Q: What does PET-OMAD-S (machine-learned potential) give for Ag₃Al₅ (Fmm2, #42)?
A: The lowest optical phonon at the zone centre (negative if imaginary) is 70.37 cm⁻¹.

Task: estimate the PBEsol result for CsRbLi2HfSe4 (P2).
Answer: electron effective mass 0.95 m_e

Task: estimate the optB86b-vdW result for Ru (R3̄m, #166).
Answer: density of states within about 0.2 eV of the Fermi level 0.890 states/eV per atom and mean Fermi velocity 5.360 10⁵ m/s

Task: estimate the MS-PBEl result for Ti₂Ag₂C (R3̄m, #166) (remark: doubtful: it includes the strain energy of another functional's geometry).
Answer: formation energy -0.41 eV/atom

Task: estimate the PET-OMat-S (machine-learned potential) result for IrPdSi₂ (Pmn2₁, #31).
Answer: bulk modulus 184 GPa

Q: What does PBEsol+U give for chalcopyrite CuAlTe₂?
A: The volume is 27.1 Å³/atom.

Q: What does PBEsol give for K₂MgZrS₄ (P2/m, #10) (remark: doubtful)?
A: The mean electronic relative permittivity is 5.910 and the long-wavelength refractive index (mean over directions) is 2.431.

Task: estimate the r²SCAN result for AgGeP (R3m, #160).
Answer: lowest optical phonon at the zone centre (negative if imaginary) 70.89 cm⁻¹